Tin on the silicon site (Sn_Si) in rhombohedral V₃Mn₄Si in No. 166 (1 in 4) was studied in r²SCAN (remark: doubtful), where its lattice parameter a equals 4.056 Å, its c-axis length equals 20.04 Å, its doped-site bond distance d_avg, averaged over the 14 nearest neighbours equals 2.703 Å and its ΔV/V (per-atom volumes) equals 2.852 %.

Within r²SCAN, rhombohedral Pt₂NiAl₄ (10-10) in No. 166 (4.8 Å film) is found to have a work function of 4.47 eV.